compound; space group; method; result
ZrSn2S3Se3; #146; TASK; calculated electronic band gap 1.05 eV
Mn5Rh; P4/mmm; PBEsol+SOC; "N(E) within ~0.2 eV of EF 1.502 states/eV per atom; maximum local spin moment 3.512 μB; maximum absolute m_orb over all atomic sites 0.016 μB"